Calculated properties

- CsCl-type NiAl(110) with 4.3 O atoms per nm², deposited at random and annealed, mean of 2 samples, 93 Å² surface cell: r2SCAN mean Al-O bond length between added atoms and the substrate 1.81 Å, mean Ni-O bond length between added atoms and the substrate 1.98 Å
- Al-terminated L12 Al3Sc(100) with 8.2 O atoms per nm², deposited at random and annealed, 2-sample average, 134 Å² lateral cell: r2SCAN mean Al-O bond length between added atoms and the substrate 1.85 Å, mean Sc-O bond length between added atoms and the substrate 2.29 Å
- CsCl-type RuAl(110) with 8.0 O atoms per nm², deposited at random and annealed, mean of 2 samples, 101 Å² surface cell: r2SCAN mean Al-O bond length between added atoms and the substrate 1.79 Å, mean Ru-O bond length between added atoms and the substrate 2.09 Å
- D513 Cu2Al3(11-20) with one adsorbed O atom per cell, periodic surface cell of 142 Å²: r2SCAN mean Al-O bond length between added atoms and the substrate 1.76 Å, mean Cu-O bond length between added atoms and the substrate 2.21 Å
- CsCl-type RhAl(110) under a thin melt-quenched SiO2 layer, layer of 39 atoms per nm², mean of 2 samples, 100 Å² surface cell: r2SCAN (remark: a learned potential made the layer) mean Al-O bond length between added atoms and the substrate 1.87 Å, mean Rh-O bond length between added atoms and the substrate 2.39 Å, mean Rh-Si bond length between added atoms and the substrate 2.27 Å